DFT results

compound, symmetry, system, functional, remark, formation energy [eV]
Mg5Ni intermetallic, P-62m, "Mg_Ni (q = 0), supercell size: 36 atoms, chemical potential limit: Ni-rich", MACE-MPA-0 (machine-learned potential), -, 0.29
KLaFe2O6, P4/mmm, "neutral K-on-La antisite, 40-atom cell, from the pure elements", MS1, doubtful: it includes the strain energy of another functional's geometry, 7.43
In2GaPAs2, Pm, "P_As (q = 0) (site 1 of 4), 24-atom cell, chemical potentials of the pure elements", SCAN, doubtful: it includes the strain energy of another functional's geometry, -0.06
magnesium rhodium silicide (Mg2Rh3Si), Cmmm, "V_Mg (q = 0) (next to 6 Mg and 8 Rh), 36-atom cell, chemical potentials of the pure elements", DFT-r2SCAN, -, 3.39
CmPt2, Fd-3m, "Cm_Pt (q = 0), 24-atom supercell, Cm-rich conditions", DFT (LDA), -, 0.59
ScSbSeTe2, C2/m, "neutral Te vacancy (next to 3 Sb), 30-atom cell, from the pure elements", rVV10, doubtful: it relaxed to a cell whose proportions differ from the given one's by over 8%, 1.32
In6AlP6Sb, R3m, "V_In (q = 0) (site 3 of 6), 42-atom cell, chemical potentials of the pure elements", mBEEF, doubtful: it includes the strain energy of another functional's geometry, 1.34
ordered AlAs0.25Sb0.75, P3m1, "Sb_As (q = 0), 72-atom cell, chemical potentials of the pure elements", DFT-PBEsol, -, 0.39
PbC2N2S2, C2/c, "N_S (q = 0), 28-atom cell, chemical potentials of the pure elements", r2SCAN+rVV10, -, 2.08
lithium calcium hafnium fluoride (Li2CaHfF8), I-4, "H_i (q = 0), 24-atom cell, chemical potentials of the pure elements", MS1, doubtful: it includes the strain energy of another functional's geometry, 2.83
ZrCu5Al7, C2, "neutral Al vacancy (next to 7 Al, 6 Cu and 1 Zr), 26-atom cell, from the pure elements", MACE-MPA-0 (machine-learned potential), -, 1.55
CrFe2GaC, P4/mmm, "neutral C vacancy, 30-atom cell, from the pure elements", r2SCAN+rVV10, -, 0.06
strontium cobalt silicide (SrCoSi), P4/nmm, "Si_Co (q = 0), 24-atom cell, chemical potentials of the pure elements", MACE-MPA-0 (machine-learned potential), -, 0.97
MgLaCu, P-62m, "neutral La-on-Cu antisite (9-fold site), 27-atom cell, from the pure elements", vdW-DF-cx, doubtful: it includes the strain energy of another functional's geometry, 1.03
CaSc2Zn9 intermetallic, C2/m, "V_Zn (q = 0) (site 1 of 4), 36-atom cell, chemical potentials of the pure elements", DFT-r2SCAN, -, 1.84
Cs2Pd2CoS4, Fmmm, "neutral O interstitial, 36-atom cell, from the pure elements", DFT-HSE06, doubtful: it includes the strain energy of another functional's geometry, -1.05
lanthanum nickel gallium boride (LaNi3GaB), P-31m, "B_Ni (q = 0), 36-atom cell, chemical potentials of the pure elements", DFT-PBEsol, -, 2.22
ordered Cd0.125Hg0.75Zn0.125Se, P-42m, "Se_Hg (q = 0) (site 3 of 3), 32-atom cell, chemical potentials of the pure elements", DFT-r2SCAN, -, 1.85
Ti2W4CN5, P3m1, "V_W (q = 0) (site 3 of 4), 48-atom cell, chemical potentials of the pure elements", r2SCAN+SOC, doubtful: it includes the strain energy of another functional's geometry, -0.17
YSc4Ir5 intermetallic, P4/mmm, "Y_Sc (q = 0) (8-fold site), 40-atom cell, chemical potentials of the pure elements", r2SCAN+SOC, doubtful: it includes the strain energy of another functional's geometry, 0.87
ordered W0.625Mo0.375, Pmm2, "W_Mo (q = 0) (next to 4 Mo and 4 W), supercell size: 32 atoms, chemical potential limit: W-rich", r2SCAN+SOC, doubtful: it includes the strain energy of another functional's geometry, 0.01
CdAl2S3Se, P1, "Cd_Al (q = 0) (site 1 of 2), 35-atom cell, chemical potentials of the pure elements", r2SCAN+rVV10, -, 3.00
YRh7 intermetallic, Fm-3m, "V_Y (q = 0), supercell size: 32 atoms, chemical potential limit: Y-rich", DFT-r2SCAN, -, 3.44
Sr2CaPd4Sb3, P-4m2, "neutral Pd vacancy (site 3 of 3), 30-atom cell, from the pure elements", r2SCAN+SOC, doubtful: it includes the strain energy of another functional's geometry, 0.85